Computed values

InGaN2 (R3m), -3.6% biaxial strain in the (0001) plane by GFN1-xTB (tight binding) => volume per atom 14.3 Å³ per atom